Crystal, Symmetry, Functional, Remark, Pugh's ratio B/G, Longitudinal sound velocity [km s⁻¹], Transverse elastic wave velocity v_t [km s⁻¹], Mean sound speed [km s⁻¹], Debye temperature T_D [K], Glass limit of κ_lat [W/m·K]
SrCo2In5, Immm, r2SCAN, "metallic, and in good metals electrons carry most of the heat", 1.67, 3.78, 2.18, 2.42, 255, 0.56